First-principles data

| formula | space group | functional | remark | result |
|---|---|---|---|---|
| monoclinic Ni$_4$O$_9$P$_2$ | P2$_1$/c, #14 | r2SCAN+U | - | magnetization 0.30 T |
| rhombohedral ordered Am$_2$Zr$_{1.5}$Ti$_{0.5}$O$_7$ | R$\bar{3}$m, #166 | r2SCAN | - | calculated E$_g$ (direct) 0.50 eV; calculated E$_g$ (with SOC) 0.44 eV |
| Zr2Cr4Zn3C3 | C2/c | r2SCAN | - | enthalpy of formation -0.3 eV/atom |
| CaTi4(PO4)6 | R-3 | r2SCAN | - | mean atoms-in-molecules (AIM) charge on Ca 1.70 e; mean atoms-in-molecules (AIM) charge on Ti 2.47 e; mean atoms-in-molecules (AIM) charge on P 3.91 e; mean atoms-in-molecules (AIM) charge on O -1.46 e |
| rhombohedral Al$_7$Au$_3$Sc | R$\bar{3}$c, #167 | r2SCAN | - | average imaginary part of the interband relative permittivity (800–2500 nm) 27 |
| monoclinic Dy$_2$Tl$_3$SbTe$_6$ | C2/m, #12 | r2SCAN+rVV10 | - | density-of-states mass of conduction electrons 0.28 m0; CB effective density of states at 300 K 3.6e+18 per cm³; splitting between the lowest and second-lowest conduction bands 0.42 eV; m$_h$* 0.32 m0; hole density-of-states effective mass 0.33 m0; N$_V$ (300 K) 4.8e+18 per cm³ |
| ScRu2Al10 | Cmcm | r2SCAN | - | V$_{zz}$ at the Sc nucleus 1.18 ×10²¹ V/m²; asymmetry parameter of the electric field gradient at Sc 0.89; unsigned quadrupole coupling constant (QCC) of Sc 6.26 MHz; Sc NQR frequency ν$_{NQR}$ (highest line) 1.23 MHz; V$_{zz}$ at the Ru nucleus -1.65 ×10²¹ V/m²; asymmetry parameter of the electric field gradient at Ru 0.49 |
| tetragonal AlPd$_7$Ge$_2$ | I4/mmm, #139 | r2SCAN | - | D(E$_F$) 0.29 per eV per atom |
| tetragonal Zn$_7$CuY$_2$ | P$\bar{4}$m2, #115 | r2SCAN | metallic, and in good metals electrons carry most of the heat | ratio of bulk modulus to shear modulus 3.85; longitudinal speed of sound 4.22 km s⁻¹; transverse acoustic velocity 1.85 km s⁻¹; Debye sound velocity v$_D$ 2.09 km s⁻¹; Debye temperature θ$_D$ 240 K; minimum phonon thermal conductivity 0.66 W m-1 K-1 |
| orthorhombic SnTi$_5$ | Cmmm, #65 | r2SCAN | metallic, and in good metals electrons carry most of the heat | κ$_{el}$ at 300 K from the Wiedemann–Franz relation 8.8 W m-1 K-1; ratio of bulk modulus to shear modulus 1.89; longitudinal speed of sound 5.87 km s⁻¹; transverse acoustic velocity 3.27 km s⁻¹; Debye sound velocity v$_D$ 3.64 km s⁻¹; Debye temperature θ$_D$ 414 K; minimum phonon thermal conductivity 1.0 W m-1 K-1 |
| triclinic Bi$_2$Cd$_3$Br$_2$ | P$\bar{1}$, #2 | r2SCAN+rVV10 | - | Cd 4d electron count per atom (filled states) 10; VBM-referenced center of mass of the occupied Cd 4d partial DOS -8.96 eV; Bi 6s electron count per atom (filled states) 1.9; VBM-referenced center of mass of the occupied Bi 6s partial DOS -10.63 eV; Bi 6p electron count per atom (filled states) 3.8; VBM-referenced center of mass of the occupied Bi 6p partial DOS -2.05 eV |
| cubic Rh$_4$FeCuSe$_8$ | F$\bar{4}$3m, #216 | r2SCAN | - | ratio of bulk modulus to shear modulus 2.51; longitudinal speed of sound 4.58 km s⁻¹; transverse acoustic velocity 2.34 km s⁻¹; Debye sound velocity v$_D$ 2.62 km s⁻¹; Debye temperature θ$_D$ 288 K; minimum phonon thermal conductivity 0.70 W m-1 K-1 |
| tetragonal RhZr$_2$Y | P4mm, #99 | r2SCAN | - | reflectivity at 450 nm 53 %; reflectivity at 550 nm 56 %; reflectivity at 633 nm 61 %; reflectivity at 650 nm 61 % |
| tetragonal Ga$_9$ZnY$_2$ | P4/mmm, #123 | r2SCAN | metallic, and in good metals electrons carry most of the heat | ratio of bulk modulus to shear modulus 2.13; longitudinal speed of sound 4.16 km s⁻¹; transverse acoustic velocity 2.24 km s⁻¹; Debye sound velocity v$_D$ 2.50 km s⁻¹; Debye temperature θ$_D$ 281 K; minimum phonon thermal conductivity 0.69 W m-1 K-1 |
| trigonal Mn$_2$BaTl$_3$F$_9$ | P$\bar{3}$m1, #164 | r2SCAN+U | - | energy above the ground-state hull 58 meV/atom; ρ$_{calc}$ 6.25 g/cm³; ΔH$_f$ (incl. SOC) -2.715 eV/atom |
| monoclinic NbPbF$_6$ | C2/m, #12 | HSE06 | - | calculated E$_g$ (direct) 2.32 eV |
| trigonal Mo$_2$TlRbO$_8$ | P$\bar{3}$m1, #164 | HSE06 | - | calculated E$_{gap}$ 4.7 eV |
| CrAgAl2 | P4/mmm | r2SCAN | - | elastic tensor component C$_{11}$ 214 GPa; elastic tensor component C$_{12}$ 66.9 GPa; elastic tensor component C$_{13}$ 89.3 GPa; elastic tensor component C$_{33}$ 130 GPa; elastic tensor component C$_{44}$ 77.0 GPa; elastic tensor component C$_{66}$ 95.1 GPa |
| CaICl2 | P-1 | HSE06 | - | calculated E$_g$ (direct) 2.03 eV; calculated E$_g$ (with SOC) 1.90 eV; calculated spin-orbit-corrected direct band-gap energy 1.90 eV |
| tetragonal PtMn$_4$Zr$_5$ | P4/mmm, #123 | r2SCAN | - | Zr 4d projected DOS at the Fermi level (states/eV per Zr atom) 0.98; Mn 3d projected DOS at the Fermi level (states/eV per Mn atom) 1.01; Pt 5d projected DOS at the Fermi level (states/eV per Pt atom) 0.27 |
| cubic Au$_4$YSb | F$\bar{4}$3m, #216 | r2SCAN | - | ε$_2$^inter(3 eV) 17; ε$_2$^inter(5 eV) 5.6 |
| Na3ScU2N6 | C2/m | r2SCAN with spin–orbit coupling | - | hole-band spin splitting 0.00 meV; k-linear spin-splitting coefficient of the valence band 0.00 eV Å; spin splitting of the conduction band 0.00 meV; spin-splitting coefficient α$_{CB}$ 0.00 eV Å |
| Mn2WAl | Fm-3m | r2SCAN | - | unsigned on-site spin magnetic moment (Mn, w/ SOC) 3.23 Bohr magnetons; unsigned on-site spin magnetic moment (W, w/ SOC) 0.92 Bohr magnetons; total spin magnetic moment with spin-orbit coupling 5.17 μB per formula unit |
| tetragonal GaRu$_3$Hf$_2$ | P4/mmm, #123 | r2SCAN | - | average imaginary part of the interband relative permittivity (800–2500 nm) 10 |
| orthorhombic GaLi$_2$NaSb$_2$ | Pmc2$_1$, #26 | r2SCAN | - | splitting of the top two valence bands 0.06 eV |
| Be3(PO4)2 | C2/c | r2SCAN | - | B$_0$ 113 GPa |
| tetragonal Si$_5$H$_8$Cl$_4$ | I$\bar{4}$, #82 | r2SCAN+rVV10 | - | energy above the ground-state hull 32 meV/atom; cohesive energy E$_c$ 3.25 eV/atom; ρ$_{calc}$ 1.69 g/cm³ |
| La8GeP3Te4 | R-3m | r2SCAN+rVV10 | - | elastic shear modulus 37.5 GPa; Young's modulus 94.6 GPa; Poisson coefficient 0.26; ρ$_{calc}$ 5.99 g/cm³; inverse volume compressibility 66.4 GPa; universal anisotropy 1.5 |
| Na3POS3 | Cmc21 | r2SCAN | - | B$_0$ 30 GPa |
| triclinic PuCu$_2$AgCl$_8$ | P$\bar{1}$, #2 | r2SCAN+rVV10 | - | hole effective mass at 11° from the normal to the bc plane 4.5 m0; effective mass of holes at 9° to the ac-plane normal 8.1 m0; effective hole mass along a direction tilted 9° from the c axis 11 m0 |
| monoclinic LuSrLiS$_3$ | C2/m, #12 | r2SCAN | - | B$_0$ 61 GPa |
| tetragonal Pt$_2$RhMg | P4/mmm, #123 | r2SCAN | - | energy width ΔE of the hyperbolic window 0.00 eV; average imaginary part of the interband relative permittivity (800–2500 nm) 53 |